Simulation summary

Task: estimate the DFT (PBEsol) result for tetragonal Sc-Ta-V-Ru compound Sc2Ta5VRu8 (space group No. 139).
Answer: E_mix (ref. ScV3Ru4 and ScTa3Ru4, both P4/mmm) -4.077 meV atom⁻¹, Poisson's ratio (Voigt–Reuss–Hill average) 0.334, longitudinal acoustic velocity (polycrystalline average) 5.347 km s⁻¹, speed of sound (shear waves, polycrystal) 2.672 km s⁻¹ and elastic Debye temperature θD 359.9 K